Calculated properties

Crystal; Symmetry; Functional; Remark; Energy relative to the composition-weighted average of Ta2B and Ta2C in their I4/mcm forms [meV atom⁻¹]
Ta4BC; I422; r2SCAN meta-GGA; doubtful; -1.534